Simulation summary

| Crystal | Symmetry | System | Functional | Calculated band gap [eV] |
|---|---|---|---|---|
| Rh4Co | R-3m | (11-20) surface, 4.0 Å film | PBEsol+DMFT | 0.0 |
| SrAu2Sn2 | P21/m | (100) surface, 9.5 Å film | DFT-HSE06 | 0.0 |